Compound  System  Method  Remark  Result
CH3F adsorbed on Si/Ti-terminated C54-TiSi2(131) (axes a < b < c)  -  rev-vdW-DF2  -  nearest-neighbour F_ads–Ti_surf distance 2.15 angstrom; maximum C–H bond distance in the adsorbate 1.10 angstrom; C–F bond distance in the adsorbate 1.45 angstrom
MoF6 adsorbed on bare Ti-terminated TiN(111)  molecular adsorption, coverage 1.08 nm⁻²  r2SCAN+rVV10  the slab's magnetism is unchecked; the slab's magnetism is probably much exaggerated; at best metastable, as a reacted form is lower in r2SCAN+rVV10  shortest interfacial F-Ti bond, adsorbate F to substrate Ti 1.94 angstrom; largest adsorption-induced change in Mo-F bond length 0.283 angstrom